Formula, System, Method, Remark, Energy of the segregated solute minus that of the solute on a substitutional site in bulk WSi2 [eV]
S substituting for Si at the (114)[1-10] symmetric tilt grain boundary in C11b WSi2, "substituting for Si 0.7 Å from the boundary plane, one solute atom per 0.82 nm²", DFT-r2SCAN, not checked against measurements, -0.87